Relaxed structures from a DFT study of these cases:
- tetrakis(dimethylamido)hafnium adsorbed on a full inhibitor layer of butyl(dimethylamino)dimethylsilane (bound by SiMe2(nBu)(NMe2) + H* → SiC6H15* + C2H7N; 2.5 per nm²) on amorphous HfO2 with 6.7 OH per nm²
- the reaction Hf(NMe2)4 → HfC8H24N4(H)* (in which the surface's O-H bond parts, with what it took from the surface in brackets; Hf(NMe2)4 = tetrakis(dimethylamido)hafnium) at a full inhibitor layer of butyl(dimethylamino)dimethylsilane (bound by SiMe2(nBu)(NMe2) + H* → SiC6H15* + C2H7N; 2.5 per nm²) on amorphous HfO2 with 6.7 OH per nm²
- the reaction O-H* + Hf(NMe2)4 → O-Hf(NMe2)3* + HNMe2 (Hf(NMe2)4 = tetrakis(dimethylamido)hafnium) at a full inhibitor layer of butyl(dimethylamino)dimethylsilane (bound by SiMe2(nBu)(NMe2) + H* → SiC6H15* + C2H7N; 2.5 per nm²) on amorphous HfO2 with 6.7 OH per nm²
- the reaction O-[C6H15Si]* + Hf(NMe2)4 → O-Hf(NMe2)3* + [C6H15Si]NMe2 (Hf(NMe2)4 = tetrakis(dimethylamido)hafnium) at a full inhibitor layer of butyl(dimethylamino)dimethylsilane (bound by SiMe2(nBu)(NMe2) + H* → SiC6H15* + C2H7N; 2.5 per nm²) on amorphous HfO2 with 6.7 OH per nm²
- tetrakis(dimethylamido)hafnium adsorbed on a full inhibitor layer of butyl(dimethylamino)dimethylsilane (bound by SiMe2(nBu)(NMe2) + H* → SiC6H15* + C2H7N; 2.5 per nm²), less one molecule per cell, on amorphous HfO2 with 6.7 OH per nm²
- the reaction O-H* + Hf(NMe2)4 → O-Hf(NMe2)3* + HNMe2 (Hf(NMe2)4 = tetrakis(dimethylamido)hafnium) at a full inhibitor layer of butyl(dimethylamino)dimethylsilane (bound by SiMe2(nBu)(NMe2) + H* → SiC6H15* + C2H7N; 2.5 per nm²), less one molecule per cell, on amorphous HfO2 with 6.7 OH per nm²
- the reaction Hf(NMe2)4 → HfC8H24N4(H)* (in which the surface's O-H bond parts, with what it took from the surface in brackets; Hf(NMe2)4 = tetrakis(dimethylamido)hafnium) at a full inhibitor layer of butyl(dimethylamino)dimethylsilane (bound by SiMe2(nBu)(NMe2) + H* → SiC6H15* + C2H7N; 2.5 per nm²), less one molecule per cell, on amorphous HfO2 with 6.7 OH per nm²
- the reaction O-[C6H15Si]* + Hf(NMe2)4 → O-Hf(NMe2)3* + [C6H15Si]NMe2 (Hf(NMe2)4 = tetrakis(dimethylamido)hafnium) at a full inhibitor layer of butyl(dimethylamino)dimethylsilane (bound by SiMe2(nBu)(NMe2) + H* → SiC6H15* + C2H7N; 2.5 per nm²), less one molecule per cell, on amorphous HfO2 with 6.7 OH per nm²

They can include metastable forms and reference structures, such as a clean host or a free molecule. Learned potentials proposed many of the starting structures, and made any amorphous part.

A slab (C18H56Hf28O63Si3), relaxed in r2SCAN+rVV10 with the first 49 atoms held:
168
Lattice="11.0452 0 0 -0.3012 10.8186 0 0 0 32.5" pbc="T T F"
H 3.936 6.808 6
O 4.147 7.473 6.655
H 0.503 1.544 7.021
H 2.618 3.776 7.005
O 1.034 0.885 7.479
O 1.971 3.436 7.627
H 6.892 8.544 7.691
O 1.544 9.102 7.869
O 9.528 8.735 8.066
Hf 3.057 7.979 8.209
H 4.377 10.627 8.22
O 2.018 6.307 8.3
O 4.565 9.685 8.312
O 6.901 8.257 8.61
Hf -0.088 9.996 8.559
O 10.165 4.413 8.75
Hf 2.333 1.742 8.914
O 4.261 1.958 8.916
Hf 1.026 4.792 8.981
H 6.879 6.044 8.958
O 9.872 0.572 9.287
O 6.962 5.309 9.578
O 7.571 2.533 9.751
Hf 8.725 8.243 9.782
O 1.72 0.124 9.932
Hf 5.617 9.168 10.042
O 1.548 3.061 10.13
Hf 8.717 4.309 10.109
O 3.958 7.954 10.117
Hf 5.618 2.347 10.356
O 9.403 6.454 10.389
O 10.53 9.066 10.431
O 5.564 0.263 10.567
Hf 8.797 1.012 10.78
O 7.66 9.826 10.836
O 0.983 5.385 10.872
O 5.046 4.194 10.951
O 6.887 7.56 10.973
O 9.74 2.813 11.216
Hf 6.206 5.764 11.69
O 1.466 8.172 11.661
Hf 0.733 10.249 11.7
Hf -0.152 6.857 11.828
Hf 0.517 3.438 11.92
O 7.726 4.499 11.956
O 4.279 2.079 12.061
O 6.846 1.814 12.203
Hf 3.387 7.977 12.179
O 5.192 9.052 12.168
O 9.984 0.177 12.24
O 1.014 1.507 12.373
O 4.147 6.132 12.373
Hf 5.156 0.311 12.642
O 10.295 5.042 12.614
O 2.784 10.187 12.565
Hf 4.031 3.939 12.764
O 9.39 8.108 12.779
Hf 7.353 8.688 12.771
O 2.063 4.112 13.199
O 6.74 6.886 13.476
O 6.651 10.462 13.532
Hf 7.421 3.177 13.616
O 5.781 4.377 13.568
O 0.431 9.898 13.738
O 0.392 6.895 13.912
Hf 10.714 1.042 13.975
O -0.078 3.121 14.209
O 8.797 1.732 14.26
O 3.003 8.143 14.261
O 4.375 0.27 14.52
Hf 10.324 5.144 14.588
O 3.855 2.97 14.662
Hf 10.081 8.599 14.722
O 8.348 4.683 14.824
O 7.92 8.747 14.839
Hf 2.255 10.136 14.753
O 1.513 1.175 15.08
O 6.463 1.973 15.058
Hf 1.874 3.185 15.066
Hf 7.821 0.192 15.181
H 5.622 4.903 15.217
Hf 7.444 6.585 15.395
O 9.558 10.537 15.364
Hf 1.898 6.966 15.453
O 9.521 6.807 15.595
O 1.019 4.997 15.694
O 0.963 8.653 15.914
Hf 4.714 1.619 16.02
O 5.832 5.394 16.047
O 3.287 6.295 16.641
O 6.364 0.107 16.689
O 3.081 10.798 16.737
H 8.406 2.587 16.9
O 2.984 2.984 16.881
O 7.19 7.481 17.14
H 5.824 10.08 17.091
O 5.418 3.02 17.483
H 6.375 3.137 17.517
H 8.005 4.955 17.481
H 10.325 4.041 17.636
Hf 4.286 4.891 17.614
H 10.151 8.938 17.574
H 0.548 0.37 17.755
H 9.623 1.632 17.773
H 2.547 3.007 17.755
C 8.889 2.436 17.875
H 8.888 10.099 18.02
H 1.479 8.361 18.246
C 9.532 3.741 18.336
H 10.027 6.377 18.277
C 9.341 9.136 18.279
Si 2.569 10.582 18.314
C 8.512 4.87 18.452
Si 8.077 7.769 18.477
H 3.223 8.171 18.487
C 1.231 0.627 18.569
H 1.308 1.716 18.626
H 8.129 2.096 18.586
C 2.352 8.781 18.744
O 2.726 4.41 18.826
H 5.166 0.499 18.929
C 9.106 6.22 18.857
H 7.721 4.58 19.152
O 5.22 5.601 19.174
H 10.036 3.589 19.297
H 9.822 9.275 19.255
C 4.197 0.487 19.445
H 6.619 9.454 19.428
H 0.767 0.294 19.502
H 3.961 1.537 19.647
H 2.435 4.882 19.606
C 6.916 8.455 19.77
H 2.194 8.693 19.822
H 9.426 6.198 19.906
H 6.011 7.859 19.87
H 4.276 9.488 20.528
H 5.097 2.958 20.64
Si 5.1 5.421 20.815
H 7.377 8.577 20.752
C 4.063 10.535 20.762
H 7.494 6.056 20.927
H 2.825 6.463 21.037
H 6.401 0.317 21.093
H 7.239 3.15 21.14
H 3.501 3.524 21.095
C 4.567 3.686 21.254
H 8.805 3.912 21.303
H 3.118 10.53 21.321
H 4.091 7.641 21.351
C 3.81 6.596 21.492
C 5.475 0.227 21.673
C 6.742 5.801 21.678
C 7.945 3.549 21.876
H 5.234 1.234 22.021
H 6.582 6.726 22.245
H 8.843 1.605 22.274
H 4.792 3.465 22.3
H 5.674 9.122 22.536
C 7.316 4.728 22.612
H 3.7 6.43 22.569
C 8.38 2.433 22.815
C 5.401 10.127 22.866
H 6.542 4.356 23.293
H 8.082 5.175 23.257
H 7.522 2.033 23.361
H 4.494 10.039 23.471
H 6.199 10.493 23.514
H 9.1 2.797 23.552

A slab (C26H80Hf29N4O63Si3), relaxed in r2SCAN+rVV10 with the first 49 atoms held:
205
Lattice="11.0452 0 0 -0.3012 10.8186 0 0 0 35" pbc="T T F"
H 3.936 6.808 6
O 4.147 7.473 6.655
H 0.503 1.544 7.021
H 2.618 3.776 7.005
O 1.034 0.885 7.479
O 1.971 3.436 7.627
H 6.892 8.544 7.691
O 1.544 9.102 7.869
O 9.528 8.735 8.066
Hf 3.057 7.979 8.209
H 4.377 10.627 8.22
O 2.018 6.307 8.3
O 4.565 9.685 8.311
O 6.901 8.257 8.61
Hf -0.088 9.996 8.559
O 10.165 4.413 8.75
Hf 2.333 1.742 8.914
O 4.261 1.958 8.916
Hf 1.026 4.792 8.981
H 6.879 6.044 8.958
O 9.872 0.572 9.287
O 6.962 5.309 9.578
O 7.571 2.533 9.751
Hf 8.725 8.243 9.782
O 1.72 0.124 9.932
Hf 5.617 9.168 10.042
O 1.548 3.061 10.13
Hf 8.717 4.309 10.109
O 3.958 7.954 10.117
Hf 5.618 2.347 10.356
O 9.403 6.454 10.389
O 10.53 9.066 10.431
O 5.564 0.263 10.567
Hf 8.797 1.012 10.78
O 7.66 9.826 10.836
O 0.983 5.385 10.872
O 5.046 4.194 10.951
O 6.887 7.56 10.973
O 9.74 2.813 11.216
Hf 6.206 5.764 11.69
O 1.466 8.172 11.661
Hf 0.733 10.249 11.7
Hf -0.152 6.857 11.828
Hf 0.517 3.438 11.92
O 7.726 4.499 11.956
O 4.279 2.079 12.061
O 6.846 1.814 12.203
Hf 3.387 7.977 12.179
O 5.192 9.052 12.168
O 10.001 0.172 12.232
O 1.025 1.508 12.372
O 4.142 6.128 12.371
Hf 5.18 0.315 12.634
O 10.292 5.044 12.613
O 2.781 10.172 12.576
Hf 4.03 3.939 12.772
O 9.39 8.108 12.773
Hf 7.353 8.692 12.771
O 2.062 4.11 13.214
O 6.723 6.894 13.478
O 6.656 10.469 13.523
Hf 7.432 3.183 13.608
O 5.781 4.368 13.558
O 0.449 9.894 13.744
O 0.382 6.905 13.921
Hf 10.732 1.042 13.973
O 8.812 1.723 14.225
O -0.081 3.121 14.209
O 3.039 8.13 14.281
O 4.37 0.321 14.48
Hf 10.29 5.153 14.588
O 3.839 3.022 14.741
Hf 10.074 8.588 14.718
Hf 2.278 10.147 14.732
O 8.315 4.679 14.825
O 7.927 8.777 14.824
O 1.529 1.179 15.094
O 6.491 1.988 15.052
Hf 1.85 3.204 15.102
Hf 7.859 0.18 15.169
H 5.511 4.89 15.318
Hf 7.369 6.552 15.4
O 9.588 10.536 15.36
Hf 1.904 6.942 15.451
O 9.473 6.809 15.577
O 0.964 5.012 15.689
O 1.004 8.634 15.927
Hf 4.763 1.658 15.992
O 5.764 5.428 16.093
O 3.526 0.098 16.724
O 6.421 0.111 16.67
H 8.085 2.357 16.827
O 3.144 6.164 16.76
O 2.798 3.106 17.008
H 9.982 3.979 17.002
O 7.118 7.525 17.111
H 5.893 10.072 17.054
H 4.023 8.19 17.162
H 9.571 1.536 17.373
H 7.693 4.824 17.381
O 5.293 3.027 17.541
H 10.106 8.83 17.483
C 8.814 2.283 17.642
H 6.233 3.21 17.663
H 2.283 2.959 17.815
C 9.422 3.656 17.893
Hf 4.119 4.839 17.874
H 8.808 9.953 17.906
H 9.861 6.193 17.979
H 0.892 9.5 18.047
C 4.107 8.666 18.138
H 1.294 0.397 18.228
C 8.373 4.706 18.234
C 9.311 9.027 18.205
H 1.54 7.673 18.337
H 5.173 8.829 18.309
Si 3.193 10.285 18.259
Si 8.054 7.657 18.435
H 8.29 1.91 18.528
H 0.978 6.01 18.575
C 9.005 6.037 18.645
C 1.38 10.276 18.625
H 10.163 3.626 18.697
H 3.833 7.907 18.87
H 7.738 4.325 19.039
C 1.083 6.986 19.048
H 5.465 0.697 19.051
H 0.038 1.85 19.112
O 5.45 5.583 19.172
H 9.807 9.252 19.155
O 2.84 4.532 19.348
H 0.105 7.373 19.317
C 4.491 0.462 19.5
H 1.728 2.156 19.572
H 9.428 5.939 19.65
H 6.835 9.369 19.649
H 4.026 1.427 19.707
H 1.087 10.191 19.667
C 7.122 8.342 19.898
C 0.707 2.066 19.959
H 2.842 6.663 19.952
H 6.224 7.798 20.168
H 4.403 3.124 20.339
N 1.892 6.849 20.269
H 6.139 2.839 20.529
H 0.688 1.17 20.598
H 9.296 2.803 20.648
H 4.6 9.454 20.597
N 0.321 3.241 20.691
H 2.622 8.797 20.666
Si 5.637 5.203 20.77
H 7.777 8.409 20.771
C 4.421 10.512 20.815
C 5.279 3.396 20.915
H 8.083 4.81 21.035
H 6.8 0.207 21.063
Hf 1.734 4.64 21.143
C 1.92 8.079 21.077
H 0.936 8.535 21.087
H 10.576 7.057 21.263
H 4.54 7.364 21.293
C 10.109 3.017 21.363
H 3.511 10.546 21.425
H 7.656 6.424 21.532
C 7.33 5.383 21.581
C 5.892 0.165 21.675
H 2.446 1.732 21.775
C 4.586 6.392 21.788
H 5.109 3.088 21.938
H 9.833 3.891 21.948
H 5.714 1.183 22.017
H 10.162 2.149 22.043
H 3.561 6.102 22.017
H 2.201 7.846 22.102
C 10.62 6.745 22.306
N 0.498 5.65 22.507
H 7.817 2.878 22.569
N 2.732 3.639 22.633
H 9.6 6.451 22.583
H 6.03 9.05 22.56
C 2.739 2.195 22.718
H 5.051 6.561 22.762
H -0.183 7.629 22.92
C 5.814 10.074 22.875
H 3.74 1.807 22.966
C 7.369 4.943 23.065
H 6.303 3.08 23.403
C 7.332 3.439 23.372
H 2.055 1.83 23.502
H 8.295 5.332 23.5
H 4.924 10.043 23.511
H 6.648 10.419 23.49
H 6.571 5.434 23.636
C 3.331 4.197 23.826
H 4.422 4.046 23.852
C 0.316 5.178 23.872
H 3.138 5.266 23.914
H 0.823 4.23 24.039
H 10.297 5.028 24.098
H 0.687 5.907 24.611
C 7.99 3.109 24.706
H 9.061 3.318 24.683
H 2.925 3.721 24.732
H 7.86 2.056 24.963
H 7.553 3.703 25.513

A slab (C24H73Hf29N3O63Si3), relaxed in r2SCAN+rVV10 with the first 49 atoms held:
195
Lattice="11.0452 0 0 -0.3012 10.8186 0 0 0 35" pbc="T T F"
H 3.936 6.808 6
O 4.147 7.473 6.655
H 0.503 1.544 7.021
H 2.618 3.776 7.005
O 1.034 0.885 7.479
O 1.971 3.436 7.627
H 6.892 8.544 7.691
O 1.544 9.102 7.869
O 9.528 8.735 8.066
Hf 3.057 7.979 8.209
H 4.377 10.627 8.22
O 2.018 6.307 8.3
O 4.565 9.685 8.311
O 6.901 8.257 8.61
Hf -0.088 9.996 8.559
O 10.165 4.413 8.75
Hf 2.333 1.742 8.914
O 4.261 1.958 8.916
Hf 1.026 4.792 8.981
H 6.879 6.044 8.958
O 9.872 0.572 9.287
O 6.962 5.309 9.578
O 7.571 2.533 9.751
Hf 8.725 8.243 9.782
O 1.72 0.124 9.932
Hf 5.617 9.168 10.042
O 1.548 3.061 10.13
Hf 8.717 4.309 10.109
O 3.958 7.954 10.117
Hf 5.618 2.347 10.356
O 9.403 6.454 10.389
O 10.53 9.066 10.431
O 5.564 0.263 10.567
Hf 8.797 1.012 10.78
O 7.66 9.826 10.836
O 0.983 5.385 10.872
O 5.046 4.194 10.951
O 6.887 7.56 10.973
O 9.74 2.813 11.216
Hf 6.206 5.764 11.69
O 1.466 8.172 11.661
Hf 0.733 10.249 11.7
Hf -0.152 6.857 11.828
Hf 0.517 3.438 11.92
O 7.726 4.499 11.956
O 4.279 2.079 12.061
O 6.846 1.814 12.203
Hf 3.387 7.977 12.179
O 5.192 9.052 12.168
O 9.997 0.175 12.23
O 1.024 1.507 12.371
O 4.143 6.13 12.371
Hf 5.177 0.316 12.638
O 10.29 5.043 12.611
O 2.781 10.173 12.575
Hf 4.03 3.94 12.765
O 9.39 8.11 12.778
Hf 7.351 8.684 12.776
O 2.062 4.11 13.203
O 6.731 6.887 13.484
O 6.657 10.464 13.529
Hf 7.422 3.186 13.613
O 5.778 4.379 13.564
O 0.443 9.894 13.741
O 0.389 6.897 13.916
Hf 10.722 1.043 13.967
O 8.803 1.733 14.236
O -0.081 3.12 14.2
O 3.036 8.127 14.283
O 4.373 0.301 14.491
Hf 10.3 5.147 14.585
O 3.845 3.007 14.7
Hf 10.079 8.592 14.718
Hf 2.27 10.14 14.735
O 8.321 4.686 14.829
O 7.917 8.755 14.841
O 6.471 1.983 15.043
O 1.52 1.176 15.088
Hf 1.86 3.195 15.079
Hf 7.838 0.196 15.173
H 5.548 4.92 15.279
O 9.568 10.539 15.339
Hf 7.409 6.575 15.416
Hf 1.903 6.944 15.456
O 9.497 6.807 15.578
O 0.991 4.999 15.677
O 0.989 8.633 15.916
Hf 4.732 1.648 16.002
O 5.774 5.426 16.089
O 3.468 0.065 16.721
O 6.399 0.138 16.691
H 8.13 2.625 16.784
O 3.155 6.182 16.765
O 2.908 3.043 16.942
H 10.114 4.123 17.025
H 4.26 8.213 17.138
H 5.88 10.115 17.112
O 7.202 7.495 17.16
H 9.547 1.689 17.31
H 10.118 9.108 17.419
O 5.363 2.999 17.528
H 7.833 5.01 17.533
C 8.843 2.477 17.603
H 6.312 3.121 17.653
H 2.464 2.911 17.792
Hf 4.24 4.85 17.769
C 9.553 3.79 17.91
H 8.725 10.112 17.853
H 10.087 6.385 17.994
C 4.224 8.651 18.136
C 9.311 9.232 18.14
Si 3.18 10.19 18.229
H 0.787 10.618 18.171
C 8.581 4.885 18.329
H 1.092 8.909 18.298
Si 8.177 7.776 18.436
H 5.253 8.844 18.439
H 8.297 2.108 18.478
H 10.312 3.651 18.687
C 9.244 6.224 18.68
C 1.414 9.877 18.67
H 3.868 7.863 18.803
O 5.496 5.54 19.123
H 9.793 9.49 19.088
H 10.907 1.405 19.237
O 2.93 4.388 19.231
H 7.999 4.529 19.186
H 5.362 0.574 19.284
C 4.305 0.429 19.54
H 1.629 7.117 19.514
H 3.886 1.436 19.636
H 1.583 1.655 19.566
H 9.694 6.159 19.675
H 6.941 9.485 19.659
H 1.222 9.923 19.74
C 7.226 8.455 19.905
C 0.587 1.673 20.021
H 0.111 7.792 20.117
H 6.324 7.912 20.171
C 1.062 7.336 20.424
H 9.247 2.776 20.583
N 0.312 2.952 20.616
H 6.254 2.949 20.679
H 3.958 9.402 20.698
H 0.562 0.86 20.765
H 4.499 3.053 20.786
Hf 1.75 4.377 20.817
Si 5.624 5.31 20.753
H 7.918 6.302 20.849
H 7.871 8.514 20.786
C 3.892 10.484 20.875
H 1.622 8.095 20.994
C 5.424 3.497 21.142
N 0.852 6.14 21.199
H 3.376 6.391 21.156
C 10.077 2.964 21.284
H 2.893 10.642 21.3
H 4.704 7.495 21.369
C 7.31 5.707 21.526
H 5.933 10.591 21.522
H 7.845 4.756 21.642
C 4.389 6.465 21.557
H 9.89 3.934 21.748
C 5.245 0.029 21.917
H 2.643 1.824 22.042
H 10.051 6.714 22.044
H 5.247 1.11 22.068
H 10.018 2.193 22.068
H 5.491 3.333 22.22
C 0.013 6.394 22.35
H 4.326 6.339 22.637
N 2.489 3.834 22.655
H 6.597 7.291 22.83
C 2.701 2.434 22.949
C 7.233 6.401 22.894
H -0.091 5.5 22.971
H 0.433 7.19 22.984
H 4.694 9.052 23.112
H 8.224 6.771 23.187
C 4.713 10.138 23.243
H 3.693 2.254 23.392
H 2.429 5.686 23.647
H 1.952 2.043 23.657
H 5.779 5.031 23.713
H 3.754 10.431 23.68
C 2.624 4.632 23.851
C 6.722 5.498 24.013
H 5.494 10.373 23.968
H 7.431 4.673 24.155
H 3.634 4.554 24.285
H 1.92 4.306 24.634
H 5.77 7.036 25.204
C 6.514 6.244 25.323
H 7.44 6.715 25.662
H 6.168 5.579 26.116

A slab (C26H80Hf29N4O63Si3), relaxed in r2SCAN+rVV10 with the first 49 atoms held:
205
Lattice="11.0452 0 0 -0.3012 10.8186 0 0 0 35" pbc="T T F"
H 3.936 6.808 6
O 4.147 7.473 6.655
H 0.503 1.544 7.021
H 2.618 3.776 7.005
O 1.034 0.885 7.479
O 1.971 3.436 7.627
H 6.892 8.544 7.691
O 1.544 9.102 7.869
O 9.528 8.735 8.066
Hf 3.057 7.979 8.209
H 4.377 10.627 8.22
O 2.018 6.307 8.3
O 4.565 9.685 8.311
O 6.901 8.257 8.61
Hf -0.088 9.996 8.559
O 10.165 4.413 8.75
Hf 2.333 1.742 8.914
O 4.261 1.958 8.916
Hf 1.026 4.792 8.981
H 6.879 6.044 8.958
O 9.872 0.572 9.287
O 6.962 5.309 9.578
O 7.571 2.533 9.751
Hf 8.725 8.243 9.782
O 1.72 0.124 9.932
Hf 5.617 9.168 10.042
O 1.548 3.061 10.13
Hf 8.717 4.309 10.109
O 3.958 7.954 10.117
Hf 5.618 2.347 10.356
O 9.403 6.454 10.389
O 10.53 9.066 10.431
O 5.564 0.263 10.567
Hf 8.797 1.012 10.78
O 7.66 9.826 10.836
O 0.983 5.385 10.872
O 5.046 4.194 10.951
O 6.887 7.56 10.973
O 9.74 2.813 11.216
Hf 6.206 5.764 11.69
O 1.466 8.172 11.661
Hf 0.733 10.249 11.7
Hf -0.152 6.857 11.828
Hf 0.517 3.438 11.92
O 7.726 4.499 11.956
O 4.279 2.079 12.061
O 6.846 1.814 12.203
Hf 3.387 7.977 12.179
O 5.192 9.052 12.168
O 9.984 0.173 12.256
O 1.01 1.496 12.363
O 4.18 6.126 12.358
Hf 5.128 0.296 12.648
O 10.277 5.035 12.582
O 2.785 10.193 12.559
Hf 7.374 8.694 12.749
Hf 4.041 3.949 12.841
O 9.411 8.106 12.798
O 2.061 4.041 13.147
O 6.754 6.887 13.475
O 6.7 10.471 13.474
Hf 7.468 3.154 13.585
O 5.801 4.313 13.648
O 0.46 9.912 13.733
O 0.414 6.859 13.892
Hf 10.791 1.067 13.99
O -0.045 3.156 14.213
O 3.032 8.112 14.237
O 8.865 1.748 14.252
O 4.466 0.028 14.562
Hf 10.255 5.158 14.558
Hf 10.16 8.616 14.732
O 3.821 2.702 14.768
O 8.297 4.733 14.818
Hf 2.261 10.094 14.777
O 7.92 8.763 14.851
Hf 7.891 0.168 15.121
O 1.549 1.201 15.112
O 6.562 1.899 15.053
Hf 1.897 3.312 15.097
H 5.704 4.982 15.071
O 3.248 5.141 15.167
Hf 1.972 6.773 15.321
Hf 7.474 6.657 15.375
O 9.61 10.531 15.388
O 9.512 6.852 15.578
O 0.753 5.056 15.825
O 1.001 8.606 15.851
Hf 4.867 1.489 15.997
O 5.831 5.451 15.962
H 9.795 3.053 16.539
O 6.225 10.817 16.732
O 3.094 10.806 16.828
Hf 4.178 4.758 17.035
H 5.999 9.908 16.975
O 2.966 6.629 17.14
O 2.343 3.607 17.215
O 7.158 7.451 17.201
H 9.255 5.523 17.331
H 8.319 2.612 17.36
O 4.937 2.939 17.356
H 1.617 4.237 17.354
C 9.394 2.76 17.511
H 0.497 0.49 17.659
H 9.858 1.808 17.775
H 2.858 7.14 17.941
H 9.974 8.791 17.865
H 7.805 4.779 17.954
H 1.398 8.466 18.091
H 8.742 10.028 18.08
C 8.819 5.09 18.233
H 1.324 1.918 18.294
Si 2.436 10.694 18.329
C 1.16 0.852 18.452
C 9.141 9.102 18.504
C 9.643 3.844 18.555
H 10.708 4.103 18.585
Si 7.857 7.741 18.625
H 7.163 1.013 18.737
C 1.993 8.961 18.859
O 4.282 5.26 19.015
H 5.017 0.081 19.085
H 1.31 5.879 19.144
H 2.887 8.379 19.106
H 6.027 3.178 19.203
C 8.734 6.191 19.294
H 0.652 0.697 19.41
H 5.93 9.097 19.417
H 9.575 9.338 19.482
C 4.083 0.384 19.576
H 4.112 1.476 19.638
H 9.415 3.464 19.561
H 9.741 6.463 19.637
C 7.578 0.989 19.747
H 8.599 1.374 19.718
H 5.737 7.38 19.729
C 6.451 8.206 19.776
H 1.391 9.009 19.771
H 7.561 3.646 19.986
C 6.584 3.202 20.147
H 7.283 10.777 20.101
H 8.191 5.83 20.178
C 1.64 5.859 20.185
H 2.649 2.878 20.336
Si 3.408 5.228 20.373
H 1.508 6.869 20.579
H 5.837 1.395 20.684
N 6.766 1.821 20.674
H 0.954 5.202 20.728
H 6.717 8.363 20.826
H 3.687 9.439 20.81
H 6.035 3.799 20.874
C 3.684 10.525 20.95
C 3.177 3.5 21.063
H 1.564 10.817 21.153
H 4.104 2.991 21.332
H 0.22 2.755 21.386
H 4.269 7.297 21.396
H 9.653 4.66 21.542
H 4.585 10.706 21.564
H 9.332 10.741 21.645
C 4.255 6.248 21.717
C 2.759 0.085 21.778
H 5.314 5.958 21.779
H 8.582 9.154 21.766
H 2.558 3.551 21.964
H 2.817 1.139 22.064
C 10.874 2.453 22.366
C 8.883 10.031 22.35
H -0.002 1.382 22.484
N 9.467 2.775 22.494
C 9.237 4.214 22.452
H 8.162 4.443 22.453
Hf 7.757 1.753 22.666
H 2.186 8.979 22.738
H 2.56 6.452 23.047
C 2.295 10.032 23.015
N 7.745 10.624 23.043
H 0.421 2.971 23.133
C 3.619 6.166 23.104
H 9.67 9.723 23.052
H 9.681 4.72 23.32
H 6.689 8.814 23.277
H 5.192 1.01 23.382
H 3.623 5.128 23.465
H 1.418 10.318 23.602
H 3.166 10.106 23.673
H 4.362 2.501 23.811
H 4.335 8.077 23.755
C 7.063 9.654 23.876
N 6.473 2.595 23.958
C 5.218 1.866 24.07
C 4.312 7.05 24.135
H 5.361 6.742 24.223
H 6.213 10.109 24.386
H 5.686 4.471 24.519
H 7.735 9.244 24.642
H 7.441 4.296 24.716
C 6.487 3.773 24.798
H 5.061 1.471 25.084
H 2.608 7.368 25.434
C 3.642 7.019 25.502
H 6.34 3.507 25.853
H 3.619 6.004 25.905
H 4.16 7.653 26.225
